Calculated properties

At the r2SCAN meta-GGA level, Sr2ScPaO6 (P2_1/c) shows a formation energy of -3.65 eV per atom. At the DFT (PBE) level, KNa2CuO2 (I4mm) shows a formation energy of -1.11 eV per atom. At the DFT (PBE) level, U3Pd3Sb4 (I-43d) shows a formation energy of -0.48 eV per atom. At the HSEsol level, Cd3PCl3 (P-3m1) shows a formation energy of -0.85 eV per atom. According to DFT (PBE), Ca2Sc5O9 (C2/m) has a formation energy of -3.33 eV per atom. According to r²SCAN+rVV10, Cs2PbF6 (P-3m1) has a formation energy of -2.71 eV per atom. According to r²SCAN+rVV10, RbSnSb (Imm2) has a formation energy of -0.37 eV per atom. At the r2SCAN meta-GGA level, SnGe2As2 (P-3m1) shows a formation energy of -0.01 eV per atom. At the r²SCAN+U level, SrLaFeO4 (I4mm) shows a formation energy of -2.92 eV per atom. At the r2SCAN meta-GGA level, Li3Al2 (R-3m) shows a formation energy of -0.19 eV per atom. At the r²SCAN+U level, Tl3NiCl5 (Cmcm) shows a formation energy of -1.09 eV per atom. At the r²SCAN+D4 level, lanthanum oxyiodide (P4/nmm) shows a formation energy of -3.11 eV per atom. At the r²SCAN+D4 level, S2O3F4 (P1) shows a formation energy of -1.58 eV per atom. At the r2SCAN meta-GGA level, MoNi (P4/mmm) shows a formation energy of 0.05 eV per atom. According to r²SCAN+rVV10, YMoIBr5 (F222) has a formation energy of -1.32 eV per atom. According to DFT (PBE), NaGdPb (P6_3/mmc) has a formation energy of -0.28 eV per atom.